DFT results

The lithium-vacancy pair (Li$_{\mathrm{Mg}}$–V$_{\mathrm{O}}$) in MgO (charge 0, spin 1/2, about C4v symmetry, nucleus: Mg with 5 O at 2.04 to 2.12 Å, 3.12 Å from the atom with the most spin, mean of 4 alike) was studied in DD-PBE0 on HSE06 geometries (remark: the isotropic part lacks core polarization), where its isotropic part of the ²⁵Mg hyperfine tensor equals -12.7 MHz and its anisotropic ²⁵Mg hyperfine coupling constant b (A∥ = a + 2b) equals -1.48 MHz.